Task: estimate the DFT (r2SCAN) result for Cu4ThY2 (Immm).
Answer: cell volume per atom 20.7 Å³/atom

Q: What does r²SCAN+rVV10 give for MgCu2-type BaPd2?
A: The cell volume per atom is 21.0 Å³/atom.